DFT results

amorphous In-Ga-Zn oxide (In:Ga:Zn = 2:1:2), O atom (bonded to 2 In, 1 Ga and 1 Zn; 2.87 Å from the defect) at interstitial H (charge +1; as a hydroxyl; nearest metals Ga at 2.3 Å, Zn at 2.5 Å, In at 2.5 Å, Ga at 2.6 Å and Zn at 2.9 Å)
functional: r2SCAN meta-GGA
remark: such values missed their lab check; a learned potential made the glass
quadrupole coupling C_Q of ¹⁷O: 2.68 MHz
field-gradient asymmetry η: 0.61